Relaxed structures from a DFT study of the ligand transfer F* + SiCl(CH3)3 → Cl* + SiF(CH3)3, which hands Cl to a top Al atom (originally bonded to 6 F) on α-AlF3(01-12) at its sixfold site

They can include metastable forms and reference structures, such as a clean host or a free molecule. Learned potentials proposed many of the starting structures, and made any amorphous part.

A slab (Al48C3ClF144H9Si), relaxed in r2SCAN+rVV10 with the first 56 atoms held:
206
Lattice="13.872 0 0 0.5614 13.8607 0 0 0 27.5" pbc="T T F"
F 6.68 0.451 6
F 13.616 0.451 6.001
F 3.353 3.916 6
F 10.285 3.914 6.001
F 6.958 7.379 6.001
F 13.898 7.383 6
F 3.633 10.847 6
F 10.57 10.849 6
F 1.965 0.369 7.363
F 8.901 0.369 7.363
F 3.991 1.794 7.396
F 10.927 1.794 7.397
F 5.574 3.834 7.363
F 12.509 3.834 7.362
F 0.663 5.26 7.395
F 7.6 5.259 7.396
F 2.246 7.3 7.363
F 9.181 7.299 7.362
F 4.272 8.725 7.396
F 11.207 8.725 7.395
F 5.854 10.765 7.363
F 12.791 10.765 7.363
F 0.944 12.19 7.396
F 7.88 12.19 7.396
Al 0.153 0.141 7.579
Al 7.089 0.141 7.579
Al 3.762 3.606 7.579
Al 10.697 3.606 7.58
Al 0.434 7.072 7.579
Al 7.37 7.071 7.579
Al 4.042 10.536 7.579
Al 10.978 10.537 7.579
Al 3.605 0.18 7.966
Al 10.541 0.18 7.967
Al 0.277 3.646 7.966
Al 7.214 3.645 7.967
Al 3.886 7.111 7.966
Al 10.822 7.111 7.965
Al 0.559 10.576 7.966
Al 7.494 10.576 7.966
F 6.93 1.913 8.076
F 13.866 1.913 8.076
F 2.002 3.298 8.083
F 8.938 3.297 8.086
F 3.603 5.378 8.076
F 10.539 5.378 8.075
F 5.611 6.763 8.085
F 12.546 6.763 8.082
F 7.211 8.843 8.075
F 14.147 8.843 8.077
F 2.283 10.227 8.084
F 9.219 10.228 8.083
F 3.883 12.308 8.076
F 10.819 12.308 8.077
F 5.891 13.693 8.084
F 12.827 13.693 8.084
F 4.138 3.341 9.424
F 11.078 3.341 9.423
F 0.812 6.805 9.424
F 7.749 6.8 9.419
F 4.42 10.267 9.421
F 11.358 10.264 9.422
F 1.098 13.732 9.416
F 8.01 13.753 9.46
F 3.311 0.611 9.616
F 10.229 0.606 9.612
F 6.901 4.053 9.62
F 13.836 4.073 9.615
F 3.57 7.537 9.614
F 10.509 7.537 9.614
F 7.181 10.996 9.615
F 14.117 10.999 9.616
F 5.468 0.603 10.944
F 12.398 0.598 10.863
F 0.669 2.02 10.874
F 7.603 2.009 10.943
F 2.126 4.066 10.878
F 9.065 4.06 10.875
F 4.272 5.484 10.877
F 11.213 5.483 10.877
F 5.736 7.529 10.876
F 12.675 7.53 10.877
F 0.949 8.947 10.886
F 7.884 8.939 10.87
F 2.41 10.993 10.878
F 9.349 10.985 10.881
F 4.559 12.411 10.874
F 11.504 12.404 10.865
Al 0.275 0.279 11.128
Al 3.879 3.744 11.139
Al 10.815 3.741 11.139
Al 0.553 7.207 11.14
Al 7.489 7.204 11.134
Al 4.164 10.673 11.136
Al 11.1 10.673 11.138
Al 7.218 0.268 11.222
Al 3.748 0.282 11.348
Al 10.685 0.274 11.34
Al 4.023 7.212 11.348
Al 10.961 7.211 11.348
Al 7.633 10.666 11.347
Al 0.414 3.746 11.351
Al 7.351 3.742 11.357
Al 0.697 10.677 11.35
F 3.487 2.047 11.615
F 10.435 2.039 11.609
F 5.593 3.43 11.619
F 12.534 3.423 11.613
F 7.1 5.51 11.604
F 14.038 5.51 11.617
F 2.269 6.888 11.613
F 9.208 6.886 11.61
F 3.772 8.975 11.613
F 10.715 8.974 11.618
F 5.877 10.342 11.61
F 12.817 10.351 11.616
F 7.383 12.415 11.63
F 14.321 12.441 11.613
F 2.551 13.816 11.594
F 9.509 13.792 11.612
F 13.845 0.749 12.859
F 3.564 4.221 12.872
F 10.515 4.223 12.871
F 7.181 7.663 12.871
F 14.119 7.67 12.88
F 3.855 11.14 12.873
F 10.796 11.146 12.879
F 6.982 0.67 12.981
F 11.653 13.835 13.049
F 0.798 3.475 13.076
F 7.749 3.512 13.072
F 4.408 6.937 13.069
F 11.359 6.944 13.068
F 1.088 10.406 13.072
F 8.021 10.35 13.061
F 4.67 13.855 13.061
F 11.211 2.139 14.286
F 9.109 0.631 14.428
F 2.123 0.65 14.379
F 4.268 2.156 14.394
F 5.722 4.131 14.421
F 0.929 5.607 14.432
F 7.888 5.611 14.442
F 2.395 7.562 14.434
F 9.34 7.571 14.397
F 4.541 9.073 14.397
F 11.495 9.083 14.42
F 6.003 11.018 14.439
F 12.95 11.045 14.42
F 1.25 12.537 14.413
F 8.158 12.477 14.363
Al 0.392 0.414 14.5
Al 3.984 3.89 14.515
Al 10.919 3.872 14.518
F 12.663 4.088 14.454
Al 0.652 7.345 14.529
Al 7.597 7.342 14.517
Al 4.26 10.812 14.52
Al 11.208 10.824 14.525
Al 7.357 0.358 14.728
Al 3.878 0.403 14.878
Al 10.846 0.419 14.872
Al 0.557 3.853 14.925
Al 7.489 3.856 14.905
Al 4.166 7.33 14.908
Al 11.097 7.329 14.904
Al 0.841 10.795 14.91
Al 7.783 10.778 14.882
F 12.634 0.061 15.033
F 5.629 0.07 15.062
F 0.251 2.047 15.132
F 7.158 2.095 15.084
F 9.299 3.548 15.094
F 2.359 3.556 15.095
F 3.847 5.533 15.136
F 10.792 5.527 15.117
F 5.965 7.02 15.086
F 12.897 7.027 15.106
F 0.526 8.995 15.131
F 7.471 8.98 15.132
F 2.637 10.475 15.101
F 9.589 10.483 15.102
F 4.115 12.455 15.131
F 11.086 12.475 15.158
F 7.7 0.034 16.504
F 3.552 0.842 16.458
F 0.285 4.254 16.515
F 7.203 4.262 16.5
F 10.793 7.741 16.487
F 3.902 7.762 16.493
F 7.508 11.148 16.49
F 0.548 11.218 16.493
Cl 10.711 1.115 16.913
H 4.965 0.041 17.954
H 6.132 12.229 18.008
H 7.089 2.399 18.147
Si 7.988 13.815 18.216
H 9.109 11.65 18.3
C 6.254 13.232 18.416
H 10.27 12.963 18.608
H 8.707 2.006 18.728
C 7.662 1.7 18.761
C 9.256 12.611 18.794
H 6.03 13.193 19.486
H 7.308 1.802 19.791
H 9.143 12.455 19.87

A slab (Al48ClF143), relaxed in r2SCAN+rVV10 with the first 56 atoms held:
192
Lattice="13.872 0 0 0.5614 13.8607 0 0 0 27.5" pbc="T T F"
F 6.68 0.451 6
F 13.616 0.451 6.001
F 3.353 3.916 6
F 10.285 3.914 6.001
F 6.958 7.379 6.001
F 13.898 7.383 6
F 3.633 10.847 6
F 10.57 10.849 6
F 1.965 0.369 7.363
F 8.901 0.369 7.363
F 3.991 1.794 7.396
F 10.927 1.794 7.397
F 5.574 3.834 7.363
F 12.509 3.834 7.362
F 0.663 5.26 7.395
F 7.6 5.259 7.396
F 2.246 7.3 7.363
F 9.181 7.299 7.362
F 4.272 8.725 7.396
F 11.207 8.725 7.395
F 5.854 10.765 7.363
F 12.791 10.765 7.363
F 0.944 12.19 7.396
F 7.88 12.19 7.396
Al 0.153 0.141 7.579
Al 7.089 0.141 7.579
Al 3.762 3.606 7.579
Al 10.697 3.606 7.58
Al 0.434 7.072 7.579
Al 7.37 7.071 7.579
Al 4.042 10.536 7.579
Al 10.978 10.537 7.579
Al 3.605 0.18 7.966
Al 10.541 0.18 7.967
Al 0.277 3.646 7.966
Al 7.214 3.645 7.967
Al 3.886 7.111 7.966
Al 10.822 7.111 7.965
Al 0.559 10.576 7.966
Al 7.494 10.576 7.966
F 6.93 1.913 8.076
F 13.866 1.913 8.076
F 2.002 3.298 8.083
F 8.938 3.297 8.086
F 3.603 5.378 8.076
F 10.539 5.378 8.075
F 5.611 6.763 8.085
F 12.546 6.763 8.082
F 7.211 8.843 8.075
F 14.147 8.843 8.077
F 2.283 10.227 8.084
F 9.219 10.228 8.083
F 3.883 12.308 8.076
F 10.819 12.308 8.077
F 5.891 13.693 8.084
F 12.827 13.693 8.084
F 4.141 3.339 9.423
F 11.075 3.34 9.424
F 0.811 6.805 9.424
F 7.748 6.805 9.424
F 4.42 10.27 9.424
F 11.356 10.27 9.424
F 1.094 13.733 9.423
F 8.028 13.735 9.425
F 3.295 0.602 9.617
F 10.231 0.602 9.617
F 6.902 4.067 9.617
F 13.838 4.068 9.615
F 3.576 7.533 9.617
F 10.511 7.532 9.615
F 7.184 10.997 9.616
F 14.12 10.999 9.616
F 5.458 0.595 10.883
F 12.395 0.596 10.881
F 0.669 2.014 10.879
F 7.605 2.014 10.884
F 2.131 4.062 10.877
F 9.067 4.061 10.88
F 4.278 5.48 10.884
F 11.212 5.479 10.885
F 5.739 7.527 10.882
F 12.675 7.526 10.88
F 0.95 8.945 10.88
F 7.885 8.944 10.885
F 2.412 10.992 10.881
F 9.348 10.991 10.879
F 4.558 12.411 10.886
F 11.495 12.41 10.885
Al 0.274 0.275 11.141
Al 7.211 0.275 11.143
Al 3.883 3.741 11.141
Al 10.818 3.74 11.143
Al 0.555 7.206 11.142
Al 7.49 7.205 11.142
Al 4.163 10.671 11.143
Al 11.099 10.67 11.142
Al 3.744 0.279 11.354
Al 10.682 0.278 11.355
Al 0.418 3.743 11.351
Al 7.354 3.743 11.353
Al 4.026 7.209 11.354
Al 10.961 7.208 11.352
Al 0.698 10.673 11.352
Al 7.634 10.673 11.353
F 3.495 2.042 11.614
F 10.431 2.041 11.616
F 5.6 3.419 11.611
F 12.536 3.418 11.609
F 7.103 5.507 11.615
F 14.039 5.506 11.614
F 2.272 6.884 11.612
F 9.207 6.884 11.61
F 3.776 8.972 11.616
F 10.712 8.971 11.614
F 5.88 10.35 11.611
F 12.817 10.349 11.611
F 7.385 12.436 11.615
F 14.32 12.437 11.614
F 2.552 13.815 11.611
F 9.49 13.814 11.613
F 6.907 0.738 12.878
F 13.843 0.74 12.878
F 3.577 4.204 12.878
F 10.509 4.199 12.88
F 7.184 7.667 12.88
F 14.124 7.673 12.878
F 3.859 11.135 12.88
F 10.793 11.134 12.878
F 4.127 0.007 13.075
F 11.075 0.01 13.074
F 0.813 3.466 13.065
F 7.743 3.473 13.072
F 4.414 6.936 13.073
F 11.35 6.934 13.07
F 1.088 10.397 13.069
F 8.024 10.399 13.071
F 2.118 0.624 14.446
F 9.059 0.627 14.419
F 4.26 2.139 14.416
F 11.206 2.141 14.431
F 5.727 4.09 14.418
F 12.669 4.094 14.378
F 0.933 5.6 14.379
F 7.87 5.604 14.422
F 2.4 7.549 14.424
F 9.336 7.553 14.416
F 4.543 9.07 14.414
F 11.479 9.069 14.41
F 6.01 11.02 14.418
F 12.945 11.017 14.417
F 1.215 12.534 14.397
F 8.159 12.534 14.409
Al 0.375 0.409 14.528
Al 7.317 0.409 14.527
Al 3.985 3.877 14.528
Al 10.922 3.877 14.532
Al 0.657 7.342 14.53
Al 7.593 7.342 14.531
Al 4.267 10.807 14.53
Al 11.202 10.805 14.527
Al 3.889 0.393 14.924
Al 10.821 0.392 14.922
Al 0.548 3.868 14.911
Al 7.491 3.857 14.919
Al 4.163 7.323 14.919
Al 11.1 7.324 14.914
Al 0.838 10.789 14.912
Al 7.775 10.79 14.915
F 5.688 0.086 15.092
F 12.623 0.091 15.106
F 0.246 2.066 15.116
F 7.19 2.055 15.128
F 2.349 3.557 15.088
F 9.293 3.558 15.1
F 3.86 5.521 15.134
F 10.805 5.521 15.132
F 5.964 7.022 15.101
F 12.9 7.026 15.089
F 0.537 8.988 15.134
F 7.472 8.989 15.133
F 2.637 10.488 15.096
F 9.574 10.486 15.099
F 4.145 12.452 15.138
F 11.081 12.452 15.128
F 3.617 0.816 16.506
F 10.521 0.801 16.502
F 7.193 4.267 16.499
F 3.868 7.745 16.497
F 10.808 7.745 16.493
F 0.546 11.219 16.489
F 7.483 11.216 16.493
Cl 14.03 4.426 16.938
